{"compound": "alpha-gallium oxide", "space_group": "No. 167", "system": "point defect Cr_Ga, neutral defect with 3 unpaired electrons, concentration 1 × 10²⁰ cm⁻³", "method": "HSE06 (partly with r2SCAN force constants) + T-matrix and Boltzmann transport", "remark": "the same calculation in r2SCAN missed its lab check; leaves out scattering by the defect's spin or reorientation", "mean phonon-defect scattering rate τ⁻¹ at a frequency of 1.5 THz [ns⁻¹]": 0.16, "mean phonon-defect scattering rate τ⁻¹ at a frequency of 2 THz [ns⁻¹]": 0.51, "mean phonon-defect scattering rate τ⁻¹ at a frequency of 3 THz [ns⁻¹]": 2.8, "mean phonon-defect scattering rate τ⁻¹ at a frequency of 4 THz [ns⁻¹]": 15, "mean phonon-defect scattering rate τ⁻¹ at a frequency of 6 THz [ns⁻¹]": 33, "mean phonon-defect scattering rate τ⁻¹ at a frequency of 8 THz [ns⁻¹]": 30}
{"compound": "β-Si3N4", "space_group": "P63/m", "system": "P on Si's site, charge -3, P relaxed off the site, like an interstitial beside a vacancy, no free-carrier scattering, 1e20 defects/cm³", "method": "HSE06 (partly with r2SCAN force constants) + T-matrix and Boltzmann transport", "remark": "the same calculation in r2SCAN missed its lab check on dopants that give free carriers; the defect's scattering is probably a little low; this method makes the pure crystal's conductivity far too high", "mean phonon-defect scattering rate τ⁻¹ at a frequency of 2 THz [ns⁻¹]": 0.85, "mean phonon-defect scattering rate τ⁻¹ at a frequency of 3 THz [ns⁻¹]": 9.0, "mean phonon-defect scattering rate τ⁻¹ at a frequency of 4 THz [ns⁻¹]": 26, "mean phonon-defect scattering rate τ⁻¹ at a frequency of 6 THz [ns⁻¹]": 210, "mean phonon-defect scattering rate τ⁻¹ at a frequency of 8 THz [ns⁻¹]": 210, "mean phonon-defect scattering rate τ⁻¹ at a frequency of 12 THz [ns⁻¹]": 210}